Simulation summary

[DFT (PBEsol)] Si3Nb2C2N3 (R3m), at 16 GPa: near-Fermi-level density of states (DOS, window half-width ≈ 0.2 eV) = 0.198 states/eV per atom
[hybrid DFT (HSE06)] Nb6CuAsP (P-6): average volume per atom = 16.3 Å^3/atom
[PET-OMat-S (machine-learned potential)] LaNiO₃ (Imma), -3% biaxial strain in the (001) plane: strain energy = 17.28 meV/atom, average in-plane stress (tensile positive) = -8.306 GPa
[DSH] C12H10Cl2CdN2O4 (P-1): calculated minimum direct band gap = 5.855 eV
[DFT (LDA)] CaMg₂Ir (Cmcm), -0.5% biaxial strain in the (001) plane: calculated energy gap = 0.00 eV
[hybrid DFT (HSE06)] V3Ga3Al2 (Pmmm): calculated energy gap = 0.00 eV
[GFN1-xTB (tight binding)] 21H-SiC (P3m1), +2% biaxial strain in the (0001) plane, other dimensions held: calculated minimum direct band gap = 2.767 eV [experiment: unstrained SiC (3C, F-43m): smallest direct gap = 5.8 eV (X5v-X1c critical point transition, assigned with band calculation, reflectivity)]
[DFT (LDA)] ZrAgSi₂ (P4/nmm): near-Fermi-level density of states (DOS, window half-width ≈ 0.2 eV) = 0.448 states/eV per atom